Computed values

monoclinic RuRhCr2P4 (Pm) by MACE-MPA-0 (machine-learned potential) (remark: not the ground state) -> shear modulus (Hill average) 87.33 GPa, Young's modulus (Hill average) 220.8 GPa, highest zone-centre vibration of the computed cell 359.5 cm⁻¹, Poisson's ratio (Hill average) 0.264, longitudinal speed of sound in a polycrystal 6.285 km/s, transverse speed of sound in a polycrystal 3.558 km/s
Ta10CuPd (P-1) by EAM (force field) -> shear modulus (Hill average) 58.58 GPa, Young's modulus (Hill average) 157.2 GPa, highest zone-centre vibration of the computed cell 176.7 cm⁻¹, energy of mixing from Ta5Cu and Ta5Pd in the C2/m structure 4.551 meV/atom, Poisson's ratio (Hill average) 0.342, longitudinal speed of sound in a polycrystal 3.948 km/s
monoclinic Mg3Rh2Zn4 (C2/m) by PET-OMat-S (machine-learned potential) -> shear modulus (Hill average) 39.43 GPa, Young's modulus (Hill average) 103.2 GPa, Poisson's ratio (Hill average) 0.309, longitudinal speed of sound in a polycrystal 4.692 km/s, transverse speed of sound in a polycrystal 2.467 km/s, elastic Debye temperature 330.2 K
Ir2CoZn (P4mm) by SevenNet-l3i5 (machine-learned potential) -> shear modulus (Hill average) 84.97 GPa, Young's modulus (Hill average) 224.8 GPa, elastic constant C11 413.1 GPa, elastic constant C12 124.9 GPa, elastic constant C13 183.3 GPa, elastic constant C33 202.5 GPa